First-principles data

monoclinic Ba4Ag2N (P2_1/m), (010) face, 3.8 Å thick layer by HSE06 (remark: doubtful: the cells may differ in a second way, such as a distortion that only some of them made, so their differences needn't come from the stated change) => average DOS within approximately ±0.2 eV of the Fermi level 0.990 states/eV per atom
orthorhombic LaY2RhPd2Sn3 (Amm2) by r²SCAN => average DOS within approximately ±0.2 eV of the Fermi level 0.461 states/eV per atom
ZrSe2 (Pca21) by r²SCAN => me* 1.21 m_e
A15 Cr by PBEsol => average DOS within approximately ±0.2 eV of the Fermi level 0.666 states/eV per atom